{"compound": "reaction Mo(Cp)* → Mo(cyclo[CCHCHCHCH])* + H* on Si-terminated hexagonal MoSi2(10-11)", "method": "optB88-vdW//rev-vdW-DF2", "remark": "this method puts whole depositions too far uphill", "energy of reaction with all species adsorbed separately [eV]": 0.08}
{"compound": "the reaction HCOOH* + O* → HCOO* + OH* on Ru(0001) precovered with 11.8 O per nm²", "system": "1.02 nm² cell", "method": "RPBE//rev-vdW-DF2", "remark": "not checked against measurements", "energy of reaction with all species adsorbed separately [eV]": 0.08}
{"compound": "the reaction CH3CH2OH* + F* → CH3CH2O* + HF* on Mo(110)", "method": "optB88-vdW//rev-vdW-DF2", "remark": "not checked against measurements", "energy of reaction with all species adsorbed separately [eV]": 0.11}
{"compound": "Si3H8* ⟶ SiH3SiH2SiH2* + H* at the Si-terminated (011) facet of IrSi (lattice constants b < a < c)", "method": "rev-vdW-DF2", "remark": "not checked against measurements; an adsorbate has partly split", "energy of reaction with all species adsorbed separately [eV]": -2.12}
{"compound": "the reaction SiH2N(CH3)2* → N(CH3)2* + SiH2* on Si-terminated Mo5Si3(110)", "method": "r2SCAN+rVV10//rev-vdW-DF2", "remark": "not checked against measurements", "energy of reaction with all species adsorbed separately [eV]": -0.14}
{"compound": "the reaction Al(CH2CHCH2)(C2H5)2* → Al(C2H5)2* + CH2CHCH2* on Al/Ir-terminated IrAl(110)", "method": "r2SCAN+rVV10//rev-vdW-DF2", "remark": "this method puts whole depositions too far uphill", "energy of reaction with all species adsorbed separately [eV]": -0.46}
{"compound": "amorphous Si3N4 with F and NH surface densities of 4.3 and 4.3 nm⁻², respectively", "system": "reaction F* + BuSH → SBu* + HF (BuSH = butanethiol), 1.16 nm² periodic slab model", "method": "ωB97M-V//r2SCAN+rVV10", "remark": "not checked against measurements; its edge-sharing tetrahedra may be unusually reactive; one patch of a glass that a learned potential made; the slab has a lower form", "reaction energy from the separated reactants to the adsorbed products [eV]": 0.34, "reaction energy between isolated reactants and isolated products [eV]": 0.73, "product desorption energy [eV]": 0.38}
{"compound": "2×1-reconstructed clean Si(001)", "system": "reaction GeH2(g) → GeH2* (addition to dangling bonds; the Ge atom bridges the two sites) at neighbouring atoms of two dimers in one row (bare Si and bare Si), 2.36 nm² simulation cell", "method": "RPBE//r2SCAN+rVV10", "remark": "not checked against measurements; a state with two lone dangling bonds may have a lower, spin-polarized form", "reaction energy relative to the separated reactants [eV]": -2.13}
{"compound": "amorphous SiO2 with 4.1 OH per nm²", "system": "reaction O-[C3H9Si]* + Ru(EtCp)2 → O-Ru(EtCp)* + [C3H9Si]EtCp (Ru(EtCp)2 = bis(ethylcyclopentadienyl)ruthenium) at a full inhibitor layer of (diethylamino)trimethylsilane (bound by SiMe3(NEt2) + H* → SiC3H9* + C4H11N; 2.8 per nm²), less one molecule per cell,, 1.45 nm² cell", "method": "HSE06-D3(BJ)//r2SCAN+rVV10", "remark": "not checked against measurements; one patch of a glass that a learned potential made; the slab has a lower form", "reaction energy from the separated reactants to the adsorbed products [eV]": 2.99, "reaction energy between isolated reactants and isolated products [eV]": 3.73}
{"compound": "reaction Mo((CH3)3CN)2(N(CH3)2)2* → Mo((CH3)3CN)2(CH3NCH2)(N(CH3)2)* + H* on Si-terminated Mo3Si(110)", "method": "RPBE//rev-vdW-DF2", "remark": "this method puts whole depositions too far uphill", "energy of reaction with all species adsorbed separately [eV]": 0.38}
{"compound": "Cu2O(100) with a bridging OH density of 5.6 nm⁻², as a model of the native oxide on Cu", "system": "reaction HfCp2Me2 → Hf(C5H5)2Me* + Me* (with one of the surface's OH pulled off it and onto the Hf in the product's settled form, so that the unit has no bond to the surface; HfCp2Me2 = bis(cyclopentadienyl)dimethylhafnium), 1.43 nm² periodic slab model", "method": "rev-vdW-DF2//r2SCAN+rVV10", "remark": "not checked against measurements; a product has no bond to the surface, and might desorb", "energy of the adsorbed products relative to the separated reactants, with surface annealing [eV]": -1.65}
{"compound": "reaction AlH2(N(CH3)3)* → AlH2* + N(CH3)3* on Al-terminated θ-CuAl2(001)", "method": "r2SCAN+rVV10//rev-vdW-DF2", "remark": "this method puts whole depositions too far uphill", "energy of reaction with all species adsorbed separately [eV]": 0.12}
{"compound": "AlN(0001) with 75% of the surface Al atoms bearing NH2 and 25% bearing NH3", "system": "reaction N-H* + Ru(acac)2(CO)2 → N-Ru(acac)(CO)2* + Hacac (Ru(acac)2(CO)2 = bis(acetylacetonato)dicarbonylruthenium), 1.00 nm² periodic slab model", "method": "rev-vdW-DF2//r2SCAN+rVV10", "remark": "not checked against measurements; the polar slab has an unscreened field", "reaction energy from the separated reactants to the adsorbed products [eV]": 0.61, "reaction energy between isolated reactants and isolated products [eV]": 1.05, "ΔEr for non-interacting reactants going to non-interacting products, with the surface annealed [eV]": -0.15, "product desorption energy [eV]": 0.44}
{"compound": "organosilicate glass (SiCOH) with two methyl groups to three Si (modelled as Si27C18O45H54)", "system": "reaction Si-O + CH3OH → Si-OCH3 + H-O of one molecule with one Si-O bond, at one 1.63 Å bond picked for a low transition state, with the attacked Si bonded to 4 O, and the leaving O to 2 Si at an angle of 134° to the bond", "method": "r2SCAN on r2SCAN+rVV10 geometries", "remark": "the same calculation in r2SCAN+rVV10 missed its lab check on reaction energies; the glass is a bond-switching model", "reaction energy ΔE referenced to the isolated molecule and the bare glass, negative if favorable [eV]": -0.19}
{"compound": "Si0.5Ge0.5(100)-(2×1) surface, each dimer atom capped by one F", "system": "etch step (*Ge)2(*GeF)SiF + H(g) → (*Ge)2SiHF + *GeF• (H• breaking the Si-Ge dimer bond, from the Si side), initial first coordination shell of one Si: F at 1.59 Å and Ge at 2.38, 2.39, 2.46 Å, in-plane cell area 1.22 nm²", "method": "r2SCAN+rVV10", "remark": "not checked against measurements; one random arrangement of the alloy", "reaction energy from the separated reactants to the product [eV]": -1.86}
{"compound": "decomposition of adsorbed Mo(CO)4 to adsorbed Mo(CO)3 and CO over the Mo/N-terminated (001) surface of β-Mo2N", "method": "optB88-vdW//rev-vdW-DF2", "remark": "this method puts whole depositions too far uphill; a bond is so stretched that an adsorbate may be little more than its pieces; a ligand is bound by another atom than usual", "energy of reaction with all species adsorbed separately [eV]": -0.12}
{"compound": "fluorinated β-Ga2O3(010), with 11.6 F per nm²", "system": "ligand transfer F* + GeCl4 → Cl* + GeFCl3, which hands Cl to a top Ga atom (originally bonded to 3 F and 2 O), 1.37 nm² cell", "method": "HSE06-D3(BJ)//r2SCAN+rVV10", "remark": "not checked against measurements; the ligand ends on another atom; the surface is metastable, as it has a lower form", "ΔE (separated reactants → separated products) [eV]": -0.27, "desorption energy (E_des) of the gas-phase product [eV]": 0.31}
{"compound": "CH3CN* + O* → CH2CN* + OH* on W(110)", "method": "r2SCAN+rVV10//rev-vdW-DF2", "remark": "not checked against measurements", "energy of reaction with all species adsorbed separately [eV]": 1.66}
{"compound": "reaction Ti(C6H6)2* → Ti(cyclo[CCHCHCHCHCH])(C6H6)* + H* on Al-terminated γ-TiAl(110)", "method": "r2SCAN+rVV10//rev-vdW-DF2", "remark": "this method puts whole depositions too far uphill; the slab's lower magnetic state isn't used", "energy of reaction with all species adsorbed separately [eV]": -1.24}
{"compound": "CHCHCCHC* + O* → CCHCCHC* + OH* on Rh(111)", "method": "rev-vdW-DF2", "remark": "not checked against measurements", "energy of reaction with all species adsorbed separately [eV]": 0.59}
{"compound": "CH3CH(CH2)CH3 transfer from adsorbed Ti(CH3CH(CH2)CH3)(CH3)Cl2 to the Al-terminated Al3Ti(110) surface to leave adsorbed Ti(CH3)Cl2", "method": "rev-vdW-DF2", "remark": "this method puts whole depositions too far uphill", "energy of reaction with all species adsorbed separately [eV]": 0.23}
{"compound": "bond-breaking step that turns adsorbed AlF3 into adsorbed AlF2 plus fluorine adatom on Al/Co-terminated CoAl(110)", "method": "r2SCAN+rVV10//rev-vdW-DF2", "remark": "this method puts whole depositions too far uphill; the slab's lower magnetic state isn't used", "energy of reaction with all species adsorbed separately [eV]": 0.49}
{"compound": "SnO2 (amorphous)", "system": "reaction Sn-O + HF → Sn-F + H-O of one molecule with one Sn-O bond, minimum over the sampled bonds of this type", "method": "r2SCAN+rVV10", "remark": "this method missed its lab check on reaction energies; a learned potential made the glass; the search is unsure in glasses with a metal; the attacked bond doesn't fully break", "reaction energy ΔE referenced to the isolated molecule and the bare glass, negative if favorable [eV]": -1.84}
{"compound": "m-ZrO2(-111) hydroxylated with 4.5 bridging OH nm⁻²", "system": "reaction O-[C3H9Si]* + Zr(NMe2)4 → O-Zr(NMe2)3* + [C3H9Si]NMe2 (Zr(NMe2)4 = tetrakis(dimethylamido)zirconium) at a full inhibitor layer of (dimethylamino)trimethylsilane (bound by SiMe3(NMe2) + H* → SiC3H9* + C2H7N; 3.0 per nm²), 1.33 nm² periodic slab model", "method": "ωB97M-V//r2SCAN+rVV10", "remark": "not checked against measurements", "reaction energy from the separated reactants to the adsorbed products [eV]": 1.73, "reaction energy between isolated reactants and isolated products [eV]": -0.12}
{"compound": "dissociation of adsorbed WOCl into WO* and Cl* on Si-terminated t-WSi2(112) (tetragonal)", "method": "RPBE//rev-vdW-DF2", "remark": "this method puts whole depositions too far uphill", "energy of reaction with all species adsorbed separately [eV]": -0.16}
{"compound": "the reaction SiHI2* → SiHI* + I* on Ru/Si-terminated CsCl-type RuSi(110)", "method": "r2SCAN+rVV10//rev-vdW-DF2", "remark": "not checked against measurements", "energy of reaction with all species adsorbed separately [eV]": 0.08}
{"compound": "the reaction SiH2Br2* → SiHBr2* + H* on Si-terminated C49-TiSi2(021) (axes a < c < b)", "method": "optB88-vdW//rev-vdW-DF2", "remark": "not checked against measurements", "energy of reaction with all species adsorbed separately [eV]": -0.93}
{"compound": "ZnCl* → Zn* + Cl* on Ni(111)", "method": "RPBE//rev-vdW-DF2", "remark": "this method puts whole depositions too far uphill", "energy of reaction with all species adsorbed separately [eV]": 0.25}
{"compound": "a-TiO2 (4.1 OH/nm²)", "system": "reaction O-H* + Ru(EtCp)2 → O-Ru(EtCp)* + EtCpH (Ru(EtCp)2 = bis(ethylcyclopentadienyl)ruthenium) at a full inhibitor layer of aniline (bound by aniline + OH* → C6H6N* + H2O; 2.7 per nm²), less one molecule per cell,, 1.46 nm² periodic slab model", "method": "optB88-vdW//r2SCAN+rVV10", "remark": "not checked against measurements; one patch of a glass that a learned potential made", "reaction energy from the separated reactants to the adsorbed products [eV]": -0.83}
{"compound": "SiH2F2* dissociation to SiHF2* + H* on Ni-terminated δ-Ni2Si(100) (cell axes ordered b < a < c)", "method": "rev-vdW-DF2", "remark": "not checked against measurements", "energy of reaction with all species adsorbed separately [eV]": 0.05}
{"compound": "Y2O3 (amorphous)", "system": "reaction Y-O + HF → Y-F + H-O of one molecule with one Y-O bond, for a single typical 2.21 Å bond, target Y 6-fold coordinated by O, leaving O 4-fold by Y at 94°, 106° and 132° to the bond", "method": "PBE0-D3(BJ) on r2SCAN+rVV10 geometries", "remark": "the same calculation in r2SCAN+rVV10 missed its lab check on reaction energies; a learned potential made the glass; other bonds change too; the search is unsure in glasses with a metal; the molecule falls apart with no barrier; the attacked bond doesn't fully break", "reaction energy ΔE referenced to the isolated molecule and the bare glass, negative if favorable [eV]": -1.00}
{"compound": "clean GaSb(110)", "system": "reaction Te (adatom) + Sb (top layer) → Te (top layer) + Sb (adatom) (an adatom's exchange into the top layer), 1.58 nm² cell", "method": "RPBE//r2SCAN+rVV10", "remark": "not checked against measurements", "ΔE_rxn [eV]": 0.00}